Calculations on Hf on Zr's site next to Mg on Zr's site in monoclinic ZrO2 in P21/c (charge -1, spin 1/2, about C1 symmetry, nucleus: Zr with 7 O at 2.05 to 2.26 Å, 4.73 Å from the atom with the most spin) with r2SCAN on HSE06 geometries (remark: this charge is never the stable one; the isotropic part is numerically unsure by about 3 MHz; the isotropic part lacks core polarization; in a test radical the isotropic part was over 25% off the all-electron value) yield an a_iso(⁹¹Zr) of -1.19 MHz.